Computed values

* ZnBaS<sub>2</sub> (#62): DD-r²SCANH with spin-orbit coupling DD-r²SCANH E<sub>g</sub>(min. direct) − E<sub>g</sub>(fundamental) 0.00 eV
* Ga<sub>2</sub>ZnGeN<sub>4</sub> (#121): DD-r²SCANH with spin-orbit coupling DD-r²SCANH E<sub>g</sub>(min. direct) − E<sub>g</sub>(fundamental) 0.00 eV
* Zn<sub>3</sub>CdSe<sub>4</sub> (#215): DD-r²SCANH with spin-orbit coupling DD-r²SCANH E<sub>g</sub>(min. direct) − E<sub>g</sub>(fundamental) 0.00 eV
* calcite-type magnesium carbonate: DD-r²SCANH DD-r²SCANH E<sub>g</sub>(min. direct) − E<sub>g</sub>(fundamental) 0.43 eV
* LiDyW<sub>2</sub>O<sub>8</sub> (lithium dysprosium double tungstate) (#13): DD-r²SCANH (remark: 4f levels left out) DD-r²SCANH E<sub>g</sub>(min. direct) − E<sub>g</sub>(fundamental) 0.12 eV
* Cd<sub>5</sub>Se<sub>4</sub>S (#156): DD-r²SCANH with spin-orbit coupling DD-r²SCANH E<sub>g</sub>(min. direct) − E<sub>g</sub>(fundamental) 0.00 eV
* rutile TiO2 (P42/mnm): DD-r²SCANH DD-r²SCANH E<sub>g</sub>(min. direct) − E<sub>g</sub>(fundamental) 0.00 eV
* CuAu-ordered AlGaAs<sub>2</sub>: DD-r²SCANH with spin-orbit coupling DD-r²SCANH E<sub>g</sub>(min. direct) − E<sub>g</sub>(fundamental) 0.09 eV